DFT results

When V_S + H near the interface of amorphous SiO2 on single-layer MoS2 (distance to interface 1 = 1.5 Å, in 1L-MoS2) is calculated with r2SCAN+rVV10 (remark: one site in one model; not checked against measurements), the binding energy (positive if bound) relative to interstitial H 0.4 Å into the monolayer MoS2 (Fermi level at the VBM of monolayer MoS2) is 0.86 eV and the binding energy (positive if bound) relative to interstitial H 0.4 Å into the monolayer MoS2 (Fermi level at mid-gap of monolayer MoS2) is 1.25 eV.